Calculated properties

compound & space group & case & method & theoretical energy gap [eV] \\
\hline
monoclinic CdGeO$_{4}$SnZn & Pm & - & DFT (PBEsol) & 0.48 \\
HgHfPd & P4/nmm & - & HSE06 hybrid DFT & 0.00 \\
orthorhombic BaO$_{7}$Te$_{2}$Zn & Ama2 & -2% biaxial strain in the (001) plane & AK13 & 2.62 \\
trigonal AsMg$_{2}$PSr & P3m1 & on the lattice of CaMg2PAs & DD-r2SCANH & 2.12 \\